Calculated properties

crystal	symmetry	theory	result
trigonal magnesium cadmium zinc sulfide (Mg2CdZn3S6)	P3m1, no. 156	HSE06	density 4.369 g/cm³; ⟨dNN⟩ 2.574 Å; lattice parameter a 3.663 Å; lattice parameter c 17.98 Å; mean bond length between the S site and its 6 nearest neighbours 2.592 Å
monoclinic ordered Si0.5Ge2.5N4	Cc, no. 9	r²SCAN	density 4.966 g/cm³; ⟨dNN⟩ 1.795 Å; lattice parameter a 8.147 Å; unit cell dimension b 14.04 Å; lattice parameter c 5.887 Å; conventional unit cell angle β 90.11 deg
rhombohedral sodium barium cesium chloride (NaBa2CsCl6)	R3, no. 146	r²SCAN	density 2.897 g/cm³; ⟨dNN⟩ 2.989 Å; lattice parameter a 7.877 Å; lattice parameter c 20.59 Å; mean bond length between the Ba site and its 6 nearest neighbours 3.067 Å
AuSbO4	I-4	r²SCAN	density 6.968 g/cm³; ⟨dNN⟩ 1.921 Å; lattice parameter a 6.221 Å
orthorhombic indium bismuth sulfide (InBiS3)	Cmc21, no. 36	r²SCAN+D3(BJ)	density 5.558 g/cm³; ⟨dNN⟩ 2.605 Å; lattice parameter a 3.807 Å; unit cell dimension b 19.23 Å; lattice parameter c 6.855 Å; mean bond length between the Bi site and its 3 nearest neighbours 2.674 Å
monoclinic Ge5Pb3C6	Cm, no. 8	r²SCAN	density 7.314 g/cm³; ⟨dNN⟩ 1.941 Å; lattice parameter a 30.55 Å; unit cell dimension b 3.273 Å; lattice parameter c 4.799 Å; conventional unit cell angle β 90.55 deg
cubic ytterbium silver platinum antimonide (Yb4AgPt3Sb4)	P-43m, no. 215	r²SCAN	density 10.76 g/cm³; ⟨dNN⟩ 2.852 Å; lattice parameter a 6.611 Å; average distance d_avg from Pt to the 8 nearest atoms 2.850 Å; average distance d_avg from Ag to the 8 nearest atoms 2.902 Å
tetragonal ordered Cd0.2Hg0.8S	I-4, no. 82	r²SCAN	density 6.892 g/cm³; ⟨dNN⟩ 2.555 Å; lattice parameter a 9.356 Å; lattice parameter c 5.918 Å; mean bond length between the S site and its 4 nearest neighbours 2.562 Å